amorphous InGaZnO₄ quenched at 3 K/ps, In atom (bonded to 5 O at 2.00 to 2.28 Å), non-defective cell, melt-quench realization 2
functional: r²SCAN
remark: such values missed their lab check, which had only other elements; a learned potential made the glass
¹¹⁵In NQCC (C_Q): -333 MHz
ηQ: 0.25